compound; space group; system; expt.; functional; surface energy [J/m²]
(0001) hcp Cu surface; -; d_slab = 6.2 Å; Cu (Fm-3m): mean surface energy 1.65 J/m² (solid-vapour); DFT (PBEsol); 1.63
(1 0 0) WMoN₂ surface; No. 44; d_slab = 5.7 Å; -; MACE-MPA-0 (machine-learned potential); 2.04